Simulation summary

r²SCANh predicts that Hg2CdTe2Se [P3m1, #156] has a net magnetic moment of 0.00 μB per atom.
DFT-r2SCAN gives ZnInAsTe [I212121] a volume of 28.5 Å³ per atom.
DFT-r2SCAN predicts that the (10-11) surface of skutterudite Sn3Ir2Te3 has a surface energy of 0.92 J/m².
anisotropic Eliashberg theory in PBEsol gives In3Se4 [R-3m] a superconducting temperature by anisotropic Eliashberg theory of 0.4 K.
DFT-r2SCAN predicts that Bi12ScO20 [I23, #197] has a volume of 15.9 Å³ per atom.
r²SCAN+rVV10 predicts that the (001) surface of Cu2ZnSiSe3S [Cm, #8] has a surface energy of 0.56 J/m².
DFT-r2SCAN predicts that LaPd2Ga [Pnma, #62] has a density of 8.80 g/cm³, an energy above competing phases of -24 meV/atom, a cohesive energy of 4.64 eV/atom and a states at Fermi level of 0.46 per eV per atom.
DFT-r2SCAN gives TaNbB3 [Cmcm, #63] a formation energy of -0.82 eV per atom.
DFT-HSE06 gives zinc-blende BePo [F-43m] a calculated least direct gap of 2.53 eV, a density of 7.25 g/cm³ and an energy above competing phases of -152 meV/atom. As measured, it has a density of 7.3 g/cm³ (sphalerite).
DD-RSH-CAM with spin-orbit coupling predicts that KTaO3 [Pm-3m] has a calculated band gap of 4.43 eV. Measurements on it find a band gap of 3.5 eV (perovskite, approximate).
DFT-r2SCAN gives half-Heusler YPdBi [F-43m, #216] a volume of 25.0 Å³ per atom.
phonons alone in r²SCAN, at 300 K predicts that ScGa2 [Imma, #74] has a mean free path of electrons at 300 K in r2SCAN, with any correction for spin-orbit coupling of 5.6 nm and a phonon-limited resistivity at 300 K in r2SCAN, with any correction for spin-orbit coupling of 26.27 μΩ cm.
r²SCAN, from the optical spectrum gives Zr4Pd2O [Fd-3m, #227] a plasma energy of the free electrons of 1.81 eV.
DFT-r2SCAN predicts that Cd2GeS4 [I-4, #82] has a net magnetic moment of 0.00 μB per atom.
r²SCAN+rVV10 predicts that the (013) surface of C8N2F4 [P2_12_12_1, #19] has a surface energy of 0.14 J/m².
phonons alone in r²SCAN, at 300 K gives TiP2 [Pnma] a mean free path of electrons at 300 K in r2SCAN, with any correction for spin-orbit coupling of 9.7 nm and a phonon-limited resistivity at 300 K in r2SCAN, with any correction for spin-orbit coupling of 46.98 μΩ cm.
DFT-r2SCAN gives alpha-Na2Si2O5 (temperature: 300) a lattice thermal conductivity along c at 300 K by the Boltzmann equation in r2SCAN of 2.52 W/(m K).
DFT-HSE06 gives HfZrO4 [P2_1/c, #14] (temperature: 300) a lattice thermal conductivity in its best direction at 300 K by the Boltzmann equation in HSE06 of 18.07 W/(m K), a mean lattice thermal conductivity with one isotope of each element at 300 K by the Boltzmann equation in HSE06 of 15.32 W/(m K), a share of the heat-carrying phonons' scattering that is by four-phonon collisions at 300 K by the Boltzmann equation in HSE06 of 5.3 %, a free path beyond which half of the heat is carried at 300 K by the Boltzmann equation in HSE06 of 38.7 nm, a lattice thermal conductivity along a at 300 K by the Boltzmann equation in HSE06 of 14.66 W/(m K) and a lattice thermal conductivity along b at 300 K by the Boltzmann equation in HSE06 of 13.50 W/(m K).
r²SCAN, with independent particles gives HfCuGeAs [P4/nmm, #129] a film's extinction coefficient k at 365 nm of 2.36 and a film's refractive index n at 365 nm of 3.28.
DFT-r2SCAN gives Sc3Ni4As4 [Immm, #71] a calculated band gap of 0.00 eV.
AMSET (on r²SCAN's bands) predicts that BaGa2I6 [R3, #146] has a mobility of electrons in the photodiode of 2.2 cm²/(V s) and a mobility of holes in the photodiode of 1.0 cm²/(V s).
Boltzmann equation in r²SCAN+U gives Li4NiSi2O7 [Cc, #9] a share of the lattice thermal conductivity that is tunnelling between modes at 300 K by the Boltzmann equation in r2SCAN+U of 12.43 % and a mean width of the phonons, as a share of their frequency, in r2SCAN+U at 300 K of 1.7 %.
DFT-HSE06 predicts that LaGaO3 [Pm-3m, #221] has a net magnetic moment of 0.00 μB per atom.
DFT-r2SCAN gives HfZrN [Cmmm, #65] a root-mean-square Fermi velocity of 4.86 10⁵ m/s, a plasma frequency along a of 3.26 eV, a plasma frequency along b of 3.02 eV and a plasma frequency along c of 5.34 eV.
DFT-r2SCAN predicts that the (121) surface of ZrMnIr [Imma] has a surface energy of 2.24 J/m².
Boltzmann equation in r²SCAN predicts that La2WN3 [C2/c, #15] (temperature: 300) (remark: without scattering by electrons; metallic, and in good metals electrons carry most of the heat; the lattice part leaves out scattering by electrons, so may be too high) has a mean lattice thermal conductivity in r2SCAN at 300 K of 6.07 W/(m K), a lattice thermal conductivity in its worst direction at 300 K by the Boltzmann equation in r2SCAN of 5.48 W/(m K) and a ratio of the best direction's lattice thermal conductivity to the worst's at 300 K by the Boltzmann equation in r2SCAN of 1.19.
DFT-HSE06 predicts that ZrSnTe4 [Cmc2_1, #36] has a calculated least direct gap of 0.84 eV.
DFT-r2SCAN gives ZnBe2Te3 [Cc] a volume of 24.5 Å³ per atom.
r²SCAN, of the electrons alone, at long wavelengths gives Cu2ZnGeTeS3 [Cm, #8] a birefringence of 0.192 and a refractive index of 3.114.
DFT-r2SCAN gives Tl2SnCl6 [Fm-3m, #225] a density of 4.88 g/cm³, an energy above competing phases of -63 meV/atom and a cohesive energy of 2.94 eV/atom.
DFT-HSE06 gives Y3AlO6 [Cmc2_1, #36] a calculated least direct gap of 6.24 eV, a density of 4.98 g/cm³ and an energy above competing phases of 18 meV/atom.
DFT-r2SCAN predicts that Heusler Rh2MnSn has a width of the hyperbolic range of photon energy of 0.00 eV, a chroma C* of 6, a lightness L* of 72, a redness a* of -2, a yellowness b* of 5 and a least plasma energy over polarisations of 4.86 eV.